Crystal; Symmetry; System; Theory; Remark; Result
IrRh₂Al₈ intermetallic; P1; neutral nitrogen interstitial defect, 33 atoms per supercell; r²SCAN; -; electronic density of states near the Fermi level (within about 0.4 eV) 0.279 states/eV per atom
Mo4CrW3Mn4Al4; P-43m; -; GGA-PBEsol; not the ground state; "highest Γ-point phonon frequency of the simulation cell 352.0 cm-1; ν_VRH 0.326; longitudinal acoustic velocity (polycrystalline average) 5.567 km/s; polycrystalline transverse sound velocity 2.828 km/s; Debye temperature derived from elastic moduli 393.7 K"